First-principles data

r2SCAN run on Hf2BN (No. 63) finished: elongation of the equilibrium shape = 1.01, flatness of the equilibrium shape = 1.178, share of the equilibrium shape on its main form of face = 53 %, mean surface energy of the equilibrium shape = 2.04 J/m², formation energy of a 5 nm particle = -1.128 eV per atom, sphericity of the equilibrium shape = 0.87
r2SCAN run on Mn13Fe3 (No. 38) finished: elongation of the equilibrium shape = 1.01, flatness of the equilibrium shape = 1.03, mean surface energy of the equilibrium shape = 1.771 J/m², formation energy of a 5 nm particle = 0.233 eV per atom, sphericity of the equilibrium shape = 0.95
r2SCAN run on Hf4S (No. 13) finished: elongation of the equilibrium shape = 1.04, flatness of the equilibrium shape = 1.08, share of the equilibrium shape on its main form of face = 34.6 %, mean surface energy of the equilibrium shape = 1.57 J/m², formation energy of a 5 nm particle = -0.355 eV per atom, sphericity of the equilibrium shape = 0.91
r2SCAN run on Sc5Pd2Ga5 (No. 71) finished: elongation of the equilibrium shape = 1.16, flatness of the equilibrium shape = 1.01, share of the equilibrium shape on its main form of face = 20 %, mean surface energy of the equilibrium shape = 1.373 J/m², formation energy of a 5 nm particle = -0.552 eV per atom, sphericity of the equilibrium shape = 0.96
r2SCAN run on Ti6Sn2P (P-62m) finished: elongation of the equilibrium shape = 1.04, flatness of the equilibrium shape = 1, share of the equilibrium shape on its main form of face = 44.4 %, mean surface energy of the equilibrium shape = 1.84 J/m², formation energy of a 5 nm particle = -0.422 eV per atom, sphericity of the equilibrium shape = 0.97
r²SCAN+rVV10 run on La2InBi4 (P-4m2) finished: elongation of the equilibrium shape = 1.01, flatness of the equilibrium shape = 1, mean surface energy of the equilibrium shape = 0.73 J/m², formation energy of a 5 nm particle = -0.565 eV per atom, sphericity of the equilibrium shape = 0.97
r²SCAN+rVV10 run on NbRhP (No. 62) finished: elongation of the equilibrium shape = 1.06, flatness of the equilibrium shape = 1.02, share of the equilibrium shape on its main form of face = 36 %, mean surface energy of the equilibrium shape = 2.221 J/m², formation energy of a 5 nm particle = -0.743 eV per atom, sphericity of the equilibrium shape = 0.94
r2SCAN run on Si7C (No. 215) (remark: with most of the surface rearranged) finished: elongation of the equilibrium shape = 1, flatness of the equilibrium shape = 1, share of the equilibrium shape on its main form of face = 67 %, mean surface energy of the equilibrium shape = 1.244 J/m², formation energy of a 5 nm particle = 0.352 eV per atom, sphericity of the equilibrium shape = 0.97
r²SCAN+rVV10 run on Mn7InN2 (No. 123) finished: elongation of the equilibrium shape = 1, flatness of the equilibrium shape = 1.07, share of the equilibrium shape on its main form of face = 36 %, mean surface energy of the equilibrium shape = 1.542 J/m², formation energy of a 5 nm particle = -0.196 eV per atom, sphericity of the equilibrium shape = 0.92
r²SCAN+rVV10 run on Sr2CuIn3 (No. 8) finished: elongation of the equilibrium shape = 1.22, flatness of the equilibrium shape = 1.08, share of the equilibrium shape on its main form of face = 22 %, mean surface energy of the equilibrium shape = 0.753 J/m², formation energy of a 5 nm particle = -0.284 eV per atom, sphericity of the equilibrium shape = 0.92
r²SCAN+U run on Mn2Ge3O8 (No. 12) finished: elongation of the equilibrium shape = 1.03, flatness of the equilibrium shape = 1.33, share of the equilibrium shape on its main form of face = 32 %, mean surface energy of the equilibrium shape = 0.99 J/m², formation energy of a 5 nm particle = -1.886 eV per atom, sphericity of the equilibrium shape = 0.911
r2SCAN run on ZrP2 (No. 62) finished: elongation of the equilibrium shape = 1.03, flatness of the equilibrium shape = 1.02, share of the equilibrium shape on its main form of face = 22 %, mean surface energy of the equilibrium shape = 1.21 J/m², formation energy of a 5 nm particle = -0.925 eV per atom, sphericity of the equilibrium shape = 0.95
r2SCAN run on SmCu4P2 (No. 136) finished: elongation of the equilibrium shape = 1, flatness of the equilibrium shape = 1.05, mean surface energy of the equilibrium shape = 1.11 J/m², formation energy of a 5 nm particle = -0.477 eV per atom, sphericity of the equilibrium shape = 0.95, share of the equilibrium shape on {001} = 3.4 %
r²SCAN+rVV10 run on Rb2Pb2Te3 (No. 15) finished: elongation of the equilibrium shape = 1.04, flatness of the equilibrium shape = 1.039, share of the equilibrium shape on its main form of face = 20 %, mean surface energy of the equilibrium shape = 0.28 J/m², formation energy of a 5 nm particle = -0.714 eV per atom, sphericity of the equilibrium shape = 0.95
r2SCAN run on Ti8N5 (No. 115) finished: elongation of the equilibrium shape = 1.02, flatness of the equilibrium shape = 1, share of the equilibrium shape on its main form of face = 65 %, mean surface energy of the equilibrium shape = 1.83 J/m², formation energy of a 5 nm particle = -1.395 eV per atom
r²SCAN+D4 run on Sc3C2 (No. 166) finished: elongation of the equilibrium shape = 1, flatness of the equilibrium shape = 2.09, share of the equilibrium shape on its main form of face = 34 %, mean surface energy of the equilibrium shape = 1.20 J/m², formation energy of a 5 nm particle = -0.421 eV per atom
r²SCAN+D4 run on Sb4S3 (No. 166) finished: elongation of the equilibrium shape = 1, flatness of the equilibrium shape = 2.68, share of the equilibrium shape on its main form of face = 54 %, mean surface energy of the equilibrium shape = 0.23 J/m², formation energy of a 5 nm particle = -0.088 eV per atom, sphericity of the equilibrium shape = 0.79
r2SCAN run on TiVC (No. 62) finished: elongation of the equilibrium shape = 1.04, flatness of the equilibrium shape = 1.179, share of the equilibrium shape on its main form of face = 24 %, mean surface energy of the equilibrium shape = 2.73 J/m², formation energy of a 5 nm particle = -0.361 eV per atom, sphericity of the equilibrium shape = 0.95
r2SCAN run on Sr4Ta2O9 (P-3c1) finished: elongation of the equilibrium shape = 1, flatness of the equilibrium shape = 1.387, share of the equilibrium shape on its main form of face = 44 %, mean surface energy of the equilibrium shape = 0.82 J/m², formation energy of a 5 nm particle = -3.128 eV per atom
r2SCAN run on YbNi4P2 (P42/mnm) finished: elongation of the equilibrium shape = 1, flatness of the equilibrium shape = 1.03, mean surface energy of the equilibrium shape = 1.67 J/m², formation energy of a 5 nm particle = -0.652 eV per atom, sphericity of the equilibrium shape = 0.95, share of the equilibrium shape on {001} = 3.4 %
r2SCAN run on orthorhombic SrTcO3 finished: elongation of the equilibrium shape = 1.01, flatness of the equilibrium shape = 1.03, mean surface energy of the equilibrium shape = 1.471 J/m², formation energy of a 5 nm particle = -2.283 eV per atom
r2SCAN run on La2NiO4 (No. 138) finished: elongation of the equilibrium shape = 1.06, flatness of the equilibrium shape = 1, share of the equilibrium shape on its main form of face = 42 %, mean surface energy of the equilibrium shape = 1.082 J/m², formation energy of a 5 nm particle = -2.853 eV per atom, sphericity of the equilibrium shape = 0.94
r²SCAN+rVV10 run on Sr3Ca2Bi3 (No. 193) finished: elongation of the equilibrium shape = 1, flatness of the equilibrium shape = 1.11, share of the equilibrium shape on its main form of face = 34 %, mean surface energy of the equilibrium shape = 0.685 J/m², formation energy of a 5 nm particle = -0.875 eV per atom, sphericity of the equilibrium shape = 0.96
r2SCAN run on NbMn2Pd9 (No. 123) finished: elongation of the equilibrium shape = 1, flatness of the equilibrium shape = 1.1, mean surface energy of the equilibrium shape = 1.725 J/m², formation energy of a 5 nm particle = -0.204 eV per atom, sphericity of the equilibrium shape = 0.95
r2SCAN run on ε-Hf3N2 finished: elongation of the equilibrium shape = 1.11, flatness of the equilibrium shape = 1, share of the equilibrium shape on its main form of face = 91 %, mean surface energy of the equilibrium shape = 1.889 J/m², formation energy of a 5 nm particle = -1.402 eV per atom, sphericity of the equilibrium shape = 0.83
r²SCAN+rVV10 run on Ag3Tl3P2 (No. 166) (remark: with most of the surface rearranged) finished: elongation of the equilibrium shape = 1, flatness of the equilibrium shape = 1.43, share of the equilibrium shape on its main form of face = 41 %, mean surface energy of the equilibrium shape = 0.53 J/m², formation energy of a 5 nm particle = 0.187 eV per atom, sphericity of the equilibrium shape = 0.92
r2SCAN run on Hf2AlC MAX phase (No. 194) finished: elongation of the equilibrium shape = 1.1, flatness of the equilibrium shape = 1, share of the equilibrium shape on its main form of face = 41 %, mean surface energy of the equilibrium shape = 2.08 J/m², formation energy of a 5 nm particle = -0.492 eV per atom, sphericity of the equilibrium shape = 0.93
r2SCAN run on Ac2SnTe (No. 141) finished: elongation of the equilibrium shape = 1, flatness of the equilibrium shape = 1, mean surface energy of the equilibrium shape = 0.53 J/m², formation energy of a 5 nm particle = -1.219 eV per atom, sphericity of the equilibrium shape = 0.84, share of the equilibrium shape on {001} = 28.5 %
r2SCAN run on RaSi4O9 (No. 188) (remark: with most of the surface rearranged) finished: elongation of the equilibrium shape = 1, flatness of the equilibrium shape = 1.1, mean surface energy of the equilibrium shape = 1.159 J/m², formation energy of a 5 nm particle = -2.958 eV per atom, sphericity of the equilibrium shape = 0.92
r2SCAN run on MnCo3Si4 (No. 146) finished: elongation of the equilibrium shape = 1, flatness of the equilibrium shape = 1.06, mean surface energy of the equilibrium shape = 1.987 J/m², formation energy of a 5 nm particle = -0.248 eV per atom, sphericity of the equilibrium shape = 0.96
r2SCAN run on Ca4Ir8P7 (No. 11) finished: elongation of the equilibrium shape = 1.01, flatness of the equilibrium shape = 1.07, share of the equilibrium shape on its main form of face = 15 %, mean surface energy of the equilibrium shape = 1.277 J/m², formation energy of a 5 nm particle = -0.835 eV per atom, sphericity of the equilibrium shape = 0.96
r2SCAN run on LuZrN2 (No. 166) finished: elongation of the equilibrium shape = 1.01, flatness of the equilibrium shape = 1, share of the equilibrium shape on its main form of face = 100 %, mean surface energy of the equilibrium shape = 1.461 J/m², formation energy of a 5 nm particle = -1.855 eV per atom, sphericity of the equilibrium shape = 0.81